| formula | symmetry | case | method | remark | result |
|---|---|---|---|---|---|
| one Re atom on free-standing monolayer 1T-TiS2 with two S vacancies, one in each face and as close as they can be | - | - | rev-vdW-DF2 on r2SCAN+rVV10 geometries | not checked against measurements; the empty opening is metastable; a trap on the path costs more to leave; assumes that the spin changes freely | penetration barrier through the sheet from the landing site 0.87 eV |
| quartz (O2Si) | #154 | O-Zr pair (O_i–Zr_Si), charge -1, spin 1/2, about C1 symmetry, nucleus: O with 2 Si at 1.59 to 1.62 Å, 2.57 Å from the atom with the most spin | HSE06 | - | p-orbital spin population in the atom's PAW sphere 0.013 electrons |
| amorphous InGaZnO4 with 6.9 OH per nm² | - | band of the O-H stretch of OH bonded to two Zn (one mode per cell) at the reacting site before the step O-H* + MoO2Cl2 → O-MoO2Cl* + HCl, 1.2 nm² cell | PBEsol | such values missed their lab check in r2SCAN+rVV10; one small patch, and a learned potential made the glass | harmonic wavenumber 3642 cm-1 |
| RuSi | Pm-3m | free-standing 0.87 nm diameter [111] nanowire, 24 atoms per repeat, as Ru12Si12, 300 K, current along the wire | r²SCAN | not checked against measurements | ballistic conductance at E − EF = -0.2 eV 6.00 G₀; ballistic conductance at E − EF = -0.1 eV 6.91 G₀; ballistic conductance at E − EF = +0.1 eV 6.47 G₀; ballistic conductance at E − EF = +0.2 eV 6.96 G₀ |
| gas-phase ion-pair formation e⁻ + Sc(NHMe)3 → Sc(NHMe)2⁺ + NHMe⁻ + e⁻ | - | - | r2SCAN-D4//ωB97X-D3(BJ) | not checked against measurements | minimum energy thermochemically required for the reaction at 0 K 8.92 eV |
| 4H-CSi | #186 | H incorporated on the C sublattice (H_C), 4H, C k site, -1 charge state, off-center H, free-carrier scattering neglected, defect concentration 1×10²⁰ cm⁻³ | r2SCAN + T-matrix and Boltzmann transport | this method missed its lab check on dopants that give free carriers; the defect's scattering is probably a little low; rough, as a distortion around the defect is nearly unstable | mean defect scattering rate of 2 THz phonons 15 ns⁻¹; mean defect scattering rate of 3 THz phonons 520 ns⁻¹; mean defect scattering rate of 4 THz phonons 130 ns⁻¹; mean defect scattering rate of 6 THz phonons 160 ns⁻¹; mean defect scattering rate of 8 THz phonons 120 ns⁻¹; mean defect scattering rate of 12 THz phonons 140 ns⁻¹ |
| bare tetragonal SrTiO3(001), SrO-ended | - | etch step F2(g) → 2 F (each on 2 Sr) (F2 breaking its F-F bond), 1.21 nm² cell | rev-vdW-DF2//r2SCAN+rVV10 | not checked against measurements | reaction energy ΔEr from the isolated reactants to the product -4.28 eV |
| β-Si3N4(0001) with surface group densities of 6.0 nm⁻² for NH2 and 6.0 nm⁻² for NH | - | etch step (*N)2(*NH)SiCl + HF(g) → (*N)2(*NH)SiF + HCl(g) (HF replacing Cl), lateral cell size: 1.50 nm² | transition-state theory on rev-vdW-DF2//r2SCAN+rVV10 | r2SCAN+rVV10 missed its lab check on barriers | log₁₀ of the surface reaction rate constant k (s⁻¹) from the adsorbed state at 25 °C -14.3; log₁₀ of the surface reaction rate constant k (s⁻¹) from the adsorbed state at 250 °C -2.3; log₁₀ of the surface reaction rate constant k (s⁻¹) from the adsorbed state at 600 °C 4.0 |